Calculated properties

Sb single atom on freestanding 1H-MoS<sub>2</sub> (monolayer) with a 21.8° tilt grain boundary of 5-7 dislocation cores and Mo-Mo bonds was studied in HSE06+rVV10 on r2SCAN+rVV10 geometries (remark: the same calculation in r2SCAN+rVV10 missed its lab check), where its adsorption energy at the most stable site, relative to the isolated atom (positive = bound) equals 2.59 eV and its energy at the most stable site relative to an adatom on the pristine sheet equals -2.29 eV.

Within DD-PBE0 on HSE06 geometries, F on O's site next to F on O's site in monoclinic HfO2 in P21/c (charge -1, spin 1/2, on the O site with 3 Hf at a mean 2.08 Å and the O site with 3 Hf at a mean 2.08 Å, about C1 symmetry, nucleus: Hf with 6 O at 2.03 to 2.34 Å, 3.08 Å from the atom with the most spin) (remark: hardly checked against measurements for such a metal; the orbital term is left out, and may be large; the isotropic part lacks core polarization) is found to have a ¹⁷⁷Hf Fermi contact hyperfine interaction of 6.23 MHz and a ¹⁷⁷Hf dipolar HFC A<sub>dip</sub> (A∥ = A<sub>iso</sub> + 2A_dip) of 4.51 MHz.

Within r2SCAN, the (10-11)[1-210] symmetric tilt grain boundary in AlB2-type TiB2 (remark: not checked against measurements) is found to have a separation work of 3.51 J/m².

An In atom (neighbours O at 2.06, 2.10, 2.12, 2.21 and 2.21 Å; nearest metal Ga at 3.12 Å; 2.29 Å from the defect) at an O vacancy (charge +2; the missing O was bonded to 2 In and 2 Ga; nearest metals Ga at 2.2 Å, In at 2.3 Å, In at 2.5 Å, Ga at 2.8 Å and Zn at 3.3 Å) in In-Ga-Zn oxide (amorphous, 4:1:1 metal atomic ratio) was studied in r2SCAN ΔSCF (remark: not checked against measurements; a learned potential made the glass; includes a lasting rearrangement of the glass; without the cell's charged background, about 0.2 eV higher per unit of positive charge), where its In 3d core-level binding energy shift relative to the In average in the defect-free film equals 0.04 eV.